Formula	Space group	Case	Functional	Remark	Result
Al₅In₂P₂As₅	R3m	S replacing As (S_As) (site 1 of 5), substitution level 1/20	MGGAC	-	calculated widest DOS gap near the Fermi level E_F 1.325 eV; calculated E_LUMO − E_HOMO 0.000 eV
Co₅Ru₂	R3̄m	-	AM05	doubtful: it includes the strain energy of another functional's geometry	enthalpy of formation 0.16 eV per atom
Cd3Zn3S2Se4	Pm	neutral H interstitial, 24-atom cell	r2SCAN meta-GGA	-	maximum host-atom displacement 0.505 angstrom
CoAgAl3	P3m1	-	GAM	-	DOS within ~0.4 eV of E_F 0.359 states/eV per atom